Computed values

α-cristobalite SiO2(101) with 4.9 single silanols per nm², O atom (in a molecule with no bond to the surface; bonded to C and Ni; one of 4 alike) of intact adsorbed Ni(acac)2, coverage 0.61 per nm²
functional: r2SCAN ΔSCF on r2SCAN+rVV10 geometries
remark: its lab check passed, but had no case like this
O 1s binding energy (referenced to the vacuum level of the adsorbate-free surface, calibrated to one measured line): 537.93 eV
O 1s binding energy shift relative to the substrate peak: -0.04 eV
initial-state contribution to the substrate-referenced oxygen 1s binding-energy shift: 0.83 eV
screening component of the substrate-referenced oxygen 1s binding-energy shift: -0.87 eV

hydroxylated m-HfO2(-111) slab with 2.3 singly coordinated and 2.3 bridge-bonded OH groups per nm² of surface, surface O atom (bonded to Hf, and to Sn of the adsorbate; accepting an H bond from O; level with the adsorbate-free surface's top heavy atom) beside the adsorbed product of the step O-H* + Sn(NMe2)4 → O-Sn(NMe2)3* + HNMe2, adsorption density 0.76 nm⁻²
functional: HSE06 ΔSCF on r2SCAN+rVV10 geometries
remark: its lab check passed, but had no case like this; the product may have lower forms
O 1s binding energy (referenced to the vacuum level of the adsorbate-free surface, calibrated to one measured line): 534.81 eV
O 1s binding energy shift relative to the substrate peak: -0.39 eV

ZnO(0001) (wurtzite, hydroxylated, 5.6 bridging OH/nm²), surface O atom (bonded to H and Zn, and to Ga of the adsorbate; 0.6 Å above the adsorbate-free surface's top heavy atom) beside the adsorbed product of the step O-H* + GaCl3 → O-GaCl2* + HCl, adsorption density 0.92 nm⁻²
functional: PBEsol ΔSCF on r2SCAN+rVV10 geometries
remark: its lab check passed, but had no case like this; the slab has an unscreened polarization field; the slab's own field lowers the top's lines by roughly 0.2 eV against the substrate's; the product may have lower forms
O 1s binding energy (referenced to the vacuum level of the adsorbate-free surface, calibrated to one measured line): 535.49 eV
O 1s binding energy shift relative to the substrate peak: 1.97 eV

amorphous Al2O3 surface with OH at an areal density of 7.2 nm⁻², surface O atom (bonded to H and 2 Al, and to Zr of the adsorbate; donating an H bond to O; 1.2 Å below the adsorbate-free surface's top heavy atom) beside intact adsorbed Zr(NMe2)4, adsorption density 0.45 nm⁻²
functional: HSE06 ΔSCF on r2SCAN+rVV10 geometries
remark: its lab check passed, but had no case like this; one small patch, and a learned potential made the glass; the surface is metastable, as it has a lower form; at best metastable, as a reacted form is lower
O 1s binding energy (referenced to the vacuum level of the adsorbate-free surface, calibrated to one measured line): 537.21 eV
O 1s binding energy shift relative to the substrate peak: 1.22 eV